Relaxed structures from a DFT study of interstitial H at the Sb core of the 30° Shockley partial in AlSb (F-43m)

They can include metastable forms and reference structures, such as a clean host or a free molecule. Learned potentials proposed many of the starting structures, and made any amorphous part.

The defect in the dipole's cell (Al288HSb288, charge +3), relaxed in r2SCAN:
577
Lattice="23.3494 -21.4254 1.0394 22.1577 21.4254 -0.9375 0 0 17.4789" pbc="T T T"
Sb 13.609 10.258 -0.401
Al 16.155 11.135 -0.265
Al 31.295 11.136 -0.33
Sb 18.733 6.69 -0.212
Sb 26.312 6.671 -0.178
Al 21.265 7.569 -0.177
Al 28.828 7.554 -0.235
Sb 21.23 10.244 -0.195
Sb 28.79 10.226 -0.244
Al 23.756 11.125 -0.191
Sb 16.18 13.817 -0.237
Sb 23.754 13.802 -0.154
Al 18.719 14.699 -0.165
Al 26.273 14.688 -0.188
Sb 23.876 3.108 -0.087
Al 18.819 4.018 -0.14
Al 26.392 3.999 -0.113
Sb 18.79 17.378 -0.069
Sb 26.297 17.366 -0.104
Al 24.008 0.436 0.045
Al 21.327 18.283 -0.048
Sb 14.128 -0.497 0.127
Al 16.587 0.447 0.056
Al 14.145 -3.188 0.298
Al 29.273 -3.118 0.258
Sb 31.909 -7.557 0.423
Sb 34.461 -3.914 0.419
Al 11.685 -6.875 0.499
Al 34.441 -6.617 0.525
Sb 11.711 -4.242 0.504
Sb 9.135 -7.633 0.638
H 11.776 3.263 0.693
Al 6.643 -3.155 0.763
Al 37.018 -3.073 0.908
Sb 6.698 -0.457 0.924
Al 4.246 0.487 1.039
Sb 44.898 -0.461 1.162
Al 42.397 0.449 1.235
Sb 4.595 3.145 1.312
Sb 37.194 -0.415 1.38
Al 7.15 4.037 1.39
Sb 7.218 6.707 1.487
Al 37.577 4.078 1.615
Sb 37.622 6.738 1.663
Al 9.759 7.565 1.71
Sb 35.074 3.247 1.816
Al 32.588 7.617 1.809
Sb 32.569 10.276 1.832
Al 12.341 11.174 1.763
Sb 14.919 6.712 1.869
Sb 30.096 6.677 1.942
Sb 17.433 10.26 1.934
Al 27.532 11.113 1.948
Sb 10.427 -0.675 1.994
Al 30.165 4.002 2.011
Al 15.135 4.057 1.979
Sb 22.528 6.676 2.017
Al 17.465 7.586 1.96
Al 25.05 7.559 2.007
Sb 25.013 10.233 1.991
Al 19.968 11.137 1.988
Sb 19.978 13.814 2.024
Sb 27.519 13.786 1.981
Al 22.506 14.7 2.04
Sb 32.742 -0.46 2.123
Sb 20.083 3.116 2.072
Sb 27.658 3.107 2.076
Al 22.607 4.003 2.085
Sb 22.559 17.379 2.134
Al 25.082 18.282 2.107
Sb 25.306 -0.456 2.225
Al 20.249 0.447 2.249
Al 27.819 0.435 2.187
Sb 12.676 2.967 2.235
Al 22.914 -17.384 2.349
Sb 17.741 -0.456 2.299
Al 12.867 0.281 2.317
Sb 20.396 -18.297 2.392
Sb 22.989 -14.711 2.441
Al 25.515 -13.815 2.448
Sb 22.932 -4.012 2.379
Al 17.883 -3.132 2.408
Al 25.455 -3.128 2.384
Al 17.973 -13.805 2.507
Sb 17.98 -11.136 2.536
Sb 25.544 -11.14 2.482
Al 28.074 -10.253 2.529
Al 20.496 -10.247 2.485
Sb 20.473 -7.573 2.468
Sb 28.071 -7.578 2.501
Al 22.994 -6.686 2.451
Sb 15.381 -4.038 2.502
Sb 30.564 -4.012 2.483
Al 33.09 -3.082 2.536
Al 15.423 -6.716 2.55
Al 30.603 -6.687 2.583
Al 10.397 -3.297 2.618
Al 35.053 0.71 2.633
Sb 33.161 -11.17 2.689
Al 12.936 -10.293 2.677
Sb 12.922 -7.63 2.71
Sb 35.712 -7.556 2.741
Al 7.873 -6.762 2.837
Sb 7.882 -4.096 2.899
Al 38.261 -6.703 2.977
Al 8.155 0.45 3.003
Sb 38.322 -4.022 3.071
Al 40.881 -3.146 3.16
Sb 3.079 -0.459 3.231
Al 0.585 0.461 3.296
Sb 41.15 -0.476 3.4
Al 38.649 0.397 3.519
Sb 8.482 3.082 3.545
Sb 38.801 3.096 3.754
Sb 11.071 6.641 3.916
Al 36.367 7.608 3.866
Al 33.872 4.175 4.009
Sb 33.831 6.813 4.002
Al 13.615 7.563 4.04
Sb 13.61 10.254 3.972
Al 31.31 11.134 4.036
Al 11.005 3.956 4.058
Al 28.835 7.567 4.131
Sb 28.797 10.238 4.124
Al 16.152 11.14 4.109
Sb 16.17 13.824 4.138
Sb 16.3 3.105 4.226
Sb 31.43 3.1 4.184
Sb 18.728 6.683 4.162
Sb 26.32 6.673 4.19
Al 21.261 7.567 4.195
Sb 21.231 10.243 4.175
Al 23.758 11.128 4.18
Sb 23.765 13.807 4.214
Al 18.71 14.7 4.211
Al 26.287 14.696 4.182
Al 31.525 0.405 4.334
Sb 23.88 3.111 4.28
Al 18.833 4.01 4.253
Al 26.393 3.999 4.254
Sb 18.77 17.379 4.313
Sb 26.34 17.378 4.262
Al 21.304 18.281 4.328
Sb 21.542 -0.452 4.423
Sb 29.023 -0.462 4.417
Al 24.047 0.44 4.401
Sb 24.158 -18.287 4.531
Al 26.692 -17.377 4.545
Al 16.435 0.432 4.46
Al 19.141 -17.397 4.589
Sb 26.773 -14.703 4.637
Al 21.73 -13.817 4.632
Sb 24.259 -7.575 4.644
Sb 19.155 -4.02 4.59
Sb 26.732 -4.019 4.592
Al 21.666 -3.125 4.555
Al 29.259 -3.124 4.635
Sb 13.921 -0.524 4.631
Sb 19.214 -14.719 4.677
Al 29.308 -13.811 4.71
Sb 21.751 -11.141 4.668
Sb 29.354 -11.132 4.727
Al 16.722 -10.259 4.731
Al 24.274 -10.25 4.663
Sb 16.701 -7.589 4.721
Al 19.212 -6.694 4.655
Al 26.788 -6.694 4.672
Al 14.114 -3.192 4.698
Sb 14.216 -11.163 4.831
Sb 31.914 -7.553 4.791
Sb 34.481 -3.91 4.782
Al 31.894 -10.245 4.85
Al 11.625 -6.704 4.877
Al 34.448 -6.615 4.891
Sb 11.59 -4.005 4.891
Sb 9.129 -7.622 5.008
Al 6.708 -3.161 5.13
Sb 6.971 -0.476 5.24
Al 35.11 0.71 5.249
Al 37.06 -3.106 5.258
Al 4.442 0.458 5.369
Sb 44.818 -0.46 5.556
Al 42.318 0.451 5.641
Sb 37.429 -0.481 5.728
Sb 4.633 3.131 5.669
Al 7.184 4.016 5.738
Sb 7.242 6.694 5.846
Al 37.602 4.08 5.951
Sb 37.63 6.739 6.033
Sb 35.115 3.226 6.142
Al 9.784 7.565 6.07
Al 12.341 11.178 6.132
Sb 14.902 6.672 6.248
Al 32.582 7.625 6.213
Sb 32.566 10.282 6.215
Sb 12.412 3.043 6.251
Al 30.154 4.007 6.349
Sb 30.09 6.681 6.311
Al 17.445 7.565 6.332
Sb 17.426 10.244 6.301
Al 27.531 11.109 6.32
Sb 27.649 3.107 6.446
Al 14.957 3.994 6.352
Sb 22.531 6.677 6.386
Al 25.053 7.558 6.374
Sb 25.012 10.231 6.361
Al 19.961 11.127 6.356
Sb 19.979 13.806 6.389
Sb 27.515 13.78 6.356
Al 22.507 14.698 6.404
Sb 32.96 -0.399 6.481
Sb 20.101 3.116 6.453
Al 22.62 4.004 6.459
Sb 22.566 17.377 6.491
Al 25.089 18.286 6.461
Sb 17.777 -0.461 6.611
Sb 25.274 -0.46 6.616
Al 20.276 0.445 6.587
Al 27.776 0.435 6.588
Al 22.902 -17.383 6.722
Sb 20.38 -18.296 6.767
Sb 22.984 -14.709 6.812
Al 25.509 -13.807 6.82
Sb 20.471 -7.573 6.845
Al 22.991 -6.687 6.824
Sb 22.928 -4.013 6.756
Sb 30.589 -3.989 6.847
Al 17.889 -3.136 6.766
Al 25.449 -3.13 6.758
Al 12.659 0.414 6.831
Al 17.978 -13.802 6.874
Sb 17.98 -11.133 6.911
Sb 25.545 -11.132 6.851
Al 20.496 -10.246 6.858
Al 28.078 -10.244 6.901
Sb 28.081 -7.566 6.87
Al 15.433 -6.732 6.914
Sb 15.395 -4.061 6.862
Al 33.121 -3.048 6.893
Al 12.936 -10.298 7.013
Sb 12.926 -7.636 7.006
Al 30.616 -6.671 6.95
Sb 33.164 -11.17 7.057
Sb 35.709 -7.553 7.113
Al 7.868 -6.772 7.216
Al 10.373 -3.288 7.194
Sb 7.862 -4.11 7.306
Al 38.254 -6.699 7.359
Sb 38.303 -4.016 7.469
Al 40.859 -3.136 7.544
Sb 3.121 -0.453 7.522
Al 0.623 0.463 7.611
Al 8 0.487 7.552
Sb 10.362 -0.67 7.815
Sb 41.054 -0.458 7.823
Sb 8.458 3.116 7.939
Al 38.544 0.47 7.977
Sb 38.78 3.144 8.138
Al 36.364 7.613 8.233
Al 11.043 3.936 8.34
Sb 11.062 6.632 8.285
Sb 13.609 10.255 8.339
Al 33.871 4.054 8.354
Sb 33.855 6.724 8.361
Al 13.601 7.563 8.402
Al 31.295 11.135 8.409
Sb 31.395 3.13 8.543
Sb 18.732 6.689 8.53
Al 28.828 7.554 8.504
Sb 21.229 10.243 8.545
Sb 28.791 10.226 8.496
Al 16.152 11.133 8.476
Al 23.755 11.124 8.549
Sb 16.18 13.815 8.503
Al 31.609 0.468 8.623
Sb 16.284 3.114 8.556
Al 18.809 4.017 8.609
Al 26.395 3.999 8.629
Sb 26.312 6.671 8.562
Al 21.263 7.568 8.564
Sb 23.753 13.802 8.585
Al 18.718 14.698 8.575
Al 26.272 14.687 8.552
Sb 26.296 17.364 8.634
Sb 23.88 3.108 8.657
Sb 18.789 17.378 8.67
Al 21.326 18.283 8.691
Sb 21.498 -0.451 8.809
Sb 29.1 -0.451 8.751
Al 24.011 0.436 8.787
Al 16.578 0.455 8.796
Sb 24.169 -18.287 8.888
Al 26.704 -17.38 8.895
Al 21.654 -3.124 8.929
Sb 14.124 -0.494 8.89
Al 19.137 -17.391 8.966
Sb 19.212 -14.715 9.05
Sb 26.78 -14.706 8.995
Al 21.729 -13.815 9.004
Sb 21.755 -11.14 9.038
Al 24.277 -10.247 9.033
Sb 24.266 -7.572 9.013
Al 19.2 -6.691 9.029
Al 26.794 -6.686 9.039
Sb 19.14 -4.015 8.965
Sb 26.743 -4.011 8.958
Al 14.144 -3.18 9.047
Al 29.273 -3.117 8.996
Al 29.319 -13.825 9.066
Sb 29.356 -11.142 9.092
Al 16.711 -10.262 9.106
Sb 16.687 -7.59 9.102
Sb 14.193 -11.143 9.201
Al 31.893 -10.249 9.217
Sb 31.909 -7.557 9.161
Al 11.686 -6.875 9.239
Sb 11.713 -4.244 9.247
Sb 34.461 -3.913 9.157
Al 34.441 -6.616 9.264
Sb 9.136 -7.635 9.377
Al 6.641 -3.153 9.503
Al 37.018 -3.073 9.647
Sb 6.691 -0.458 9.661
Al 4.243 0.489 9.776
Sb 44.896 -0.461 9.899
Al 42.396 0.449 9.973
Sb 4.599 3.146 10.046
Sb 37.195 -0.414 10.12
Al 7.164 4.021 10.113
Sb 7.231 6.698 10.225
Al 37.577 4.078 10.354
Sb 37.622 6.737 10.403
Al 9.78 7.559 10.432
Al 32.589 7.617 10.549
Al 12.339 11.176 10.498
Sb 12.444 3.07 10.557
Sb 35.074 3.247 10.556
Sb 14.911 6.687 10.605
Sb 32.569 10.276 10.572
Sb 10.433 -0.675 10.738
Al 14.97 4.012 10.697
Sb 30.096 6.677 10.682
Al 17.449 7.574 10.699
Al 25.05 7.559 10.747
Sb 25.012 10.232 10.731
Sb 17.428 10.251 10.672
Al 19.962 11.132 10.727
Al 27.531 11.113 10.688
Sb 27.519 13.785 10.719
Sb 20.081 3.117 10.814
Sb 27.66 3.107 10.817
Al 22.605 4.003 10.827
Al 30.167 4.002 10.752
Sb 22.528 6.676 10.757
Sb 19.975 13.811 10.764
Al 22.503 14.698 10.779
Al 25.08 18.28 10.844
Sb 32.743 -0.459 10.862
Al 27.82 0.435 10.927
Sb 22.557 17.377 10.873
Sb 25.308 -0.456 10.966
Sb 17.736 -0.45 11.039
Al 12.816 0.442 11
Al 20.244 0.448 10.99
Sb 20.393 -18.297 11.129
Al 22.909 -17.384 11.082
Sb 22.934 -4.012 11.12
Al 17.882 -3.125 11.149
Al 25.456 -3.127 11.125
Sb 22.988 -14.71 11.178
Al 17.973 -13.807 11.247
Al 25.514 -13.814 11.183
Sb 25.543 -11.139 11.219
Al 20.496 -10.247 11.225
Sb 20.474 -7.574 11.209
Sb 28.07 -7.576 11.239
Al 22.994 -6.686 11.191
Sb 15.381 -4.035 11.245
Sb 30.564 -4.01 11.222
Sb 17.981 -11.138 11.278
Al 28.074 -10.252 11.264
Al 15.423 -6.712 11.293
Al 30.602 -6.684 11.32
Al 33.09 -3.082 11.275
Sb 33.162 -11.173 11.425
Al 12.937 -10.294 11.417
Al 10.398 -3.291 11.356
Al 35.053 0.711 11.373
Sb 12.923 -7.631 11.45
Sb 35.713 -7.554 11.479
Al 7.873 -6.762 11.575
Sb 7.884 -4.097 11.635
Al 38.261 -6.703 11.716
Al 8.156 0.455 11.727
Sb 38.322 -4.021 11.81
Al 40.881 -3.146 11.899
Sb 3.073 -0.461 11.966
Al 0.581 0.461 12.034
Sb 41.151 -0.476 12.14
Al 38.65 0.397 12.259
Sb 8.486 3.084 12.28
Sb 38.802 3.096 12.494
Al 11.058 3.924 12.643
Sb 11.07 6.624 12.646
Al 36.368 7.608 12.606
Al 33.874 4.176 12.749
Sb 33.831 6.813 12.742
Sb 13.609 10.254 12.708
Al 13.605 7.563 12.759
Al 16.15 11.139 12.845
Al 31.31 11.136 12.776
Sb 16.259 3.113 12.92
Sb 31.431 3.101 12.925
Sb 18.726 6.68 12.898
Sb 26.321 6.674 12.929
Al 21.258 7.565 12.934
Al 28.835 7.567 12.87
Sb 21.229 10.241 12.913
Sb 28.797 10.239 12.863
Al 23.756 11.127 12.919
Sb 16.17 13.824 12.876
Al 18.71 14.699 12.95
Al 26.286 14.694 12.92
Sb 23.88 3.111 13.019
Al 18.798 4.006 12.979
Al 26.394 4 12.994
Sb 23.764 13.806 12.953
Sb 26.337 17.376 13
Al 24.046 0.44 13.141
Al 31.527 0.405 13.074
Sb 18.77 17.379 13.053
Al 21.305 18.281 13.068
Sb 21.541 -0.452 13.162
Sb 29.024 -0.462 13.157
Al 16.413 0.449 13.191
Sb 24.149 -18.287 13.264
Al 19.142 -17.397 13.329
Al 26.679 -17.375 13.266
Sb 19.155 -4.018 13.328
Sb 26.733 -4.019 13.332
Al 21.666 -3.124 13.295
Sb 13.883 -0.473 13.307
Sb 19.215 -14.72 13.417
Sb 26.772 -14.702 13.372
Al 21.73 -13.818 13.371
Al 29.307 -13.808 13.432
Sb 21.752 -11.142 13.407
Al 24.275 -10.251 13.402
Sb 24.26 -7.575 13.384
Al 19.212 -6.692 13.395
Al 26.789 -6.693 13.411
Al 14.101 -3.147 13.417
Al 29.26 -3.124 13.374
Sb 29.353 -11.13 13.462
Al 16.722 -10.258 13.472
Sb 16.701 -7.588 13.461
Sb 31.913 -7.549 13.528
Sb 34.481 -3.909 13.522
Sb 14.217 -11.163 13.571
Al 31.891 -10.239 13.577
Al 11.627 -6.702 13.615
Al 34.448 -6.613 13.629
Sb 11.592 -4.003 13.628
Sb 9.13 -7.621 13.746
Al 6.705 -3.166 13.863
Al 37.061 -3.105 13.998
Sb 6.964 -0.48 13.961
Al 35.111 0.71 13.989
Al 4.436 0.454 14.103
Sb 44.819 -0.461 14.297
Al 42.319 0.451 14.382
Sb 4.601 3.129 14.395
Al 7.136 4.025 14.42
Sb 37.43 -0.481 14.468
Sb 7.231 6.7 14.576
Al 37.603 4.08 14.691
Sb 37.631 6.739 14.773
Al 9.77 7.584 14.768
Sb 12.418 3.028 14.903
Sb 35.116 3.226 14.882
Al 12.342 11.179 14.865
Sb 14.903 6.676 14.97
Al 32.582 7.626 14.952
Sb 17.426 10.245 15.038
Sb 32.567 10.283 14.955
Al 14.958 4.002 15.066
Al 30.155 4.008 15.088
Sb 22.531 6.676 15.123
Sb 30.09 6.682 15.051
Al 17.448 7.567 15.067
Al 25.053 7.558 15.113
Sb 25.012 10.231 15.1
Al 19.962 11.127 15.095
Al 27.531 11.109 15.059
Sb 19.979 13.806 15.129
Sb 27.515 13.78 15.095
Al 22.507 14.698 15.144
Sb 32.96 -0.4 15.221
Sb 20.091 3.117 15.175
Sb 27.649 3.107 15.185
Al 22.613 4.003 15.193
Sb 22.567 17.377 15.231
Al 25.09 18.286 15.2
Sb 17.767 -0.457 15.337
Al 20.268 0.447 15.322
Al 27.776 0.435 15.328
Sb 25.274 -0.46 15.355
Sb 20.381 -18.296 15.507
Al 22.902 -17.383 15.461
Sb 22.928 -4.014 15.495
Al 17.885 -3.131 15.501
Al 25.45 -3.13 15.498
Al 12.654 0.409 15.544
Sb 22.984 -14.709 15.551
Al 17.979 -13.802 15.614
Al 25.508 -13.807 15.556
Sb 25.546 -11.132 15.59
Al 20.497 -10.246 15.597
Al 28.077 -10.244 15.637
Sb 20.471 -7.573 15.584
Sb 28.081 -7.566 15.609
Al 15.429 -6.72 15.646
Al 22.991 -6.688 15.564
Sb 15.385 -4.045 15.58
Sb 30.59 -3.989 15.587
Al 33.122 -3.048 15.633
Sb 17.981 -11.133 15.651
Sb 12.925 -7.635 15.744
Al 30.616 -6.671 15.689
Sb 33.159 -11.156 15.787
Al 12.936 -10.296 15.752
Sb 35.709 -7.552 15.852
Al 10.373 -3.29 15.927
Al 7.868 -6.771 15.954
Sb 7.861 -4.108 16.043
Al 38.255 -6.698 16.098
Sb 38.304 -4.016 16.209
Al 40.86 -3.135 16.283
Sb 3.124 -0.453 16.263
Al 7.991 0.459 16.271
Al 0.625 0.462 16.353
Sb 10.366 -0.668 16.55
Sb 41.055 -0.458 16.563
Sb 8.355 3.11 16.647
Al 38.545 0.47 16.717
Al 10.849 4.071 16.725
Sb 38.782 3.144 16.878
Sb 11.053 6.7 17.016
Al 36.364 7.614 16.972
Al 33.871 4.054 17.094
Sb 33.856 6.724 17.101
Al 13.624 7.569 17.125
Sb 16.292 3.105 17.269
Sb 31.395 3.13 17.282
Al 31.609 0.468 17.362
Sb 21.495 -0.451 17.543
Sb 29.1 -0.451 17.491
Sb 24.167 -18.287 17.63
Al 26.7 -17.379 17.635
Al 19.139 -17.391 17.707
Sb 26.776 -14.705 17.734
Al 21.73 -13.816 17.744
Sb 19.137 -4.015 17.7
Sb 26.743 -4.012 17.698
Al 21.652 -3.124 17.666
Sb 19.213 -14.715 17.79
Al 29.312 -13.82 17.798
Sb 21.755 -11.14 17.777
Sb 29.354 -11.14 17.831
Al 16.71 -10.258 17.842
Al 24.278 -10.248 17.773
Sb 16.684 -7.585 17.834
Sb 24.267 -7.573 17.753
Al 19.199 -6.691 17.766
Al 26.795 -6.687 17.78
Sb 14.193 -11.142 17.94
Al 31.891 -10.249 17.955
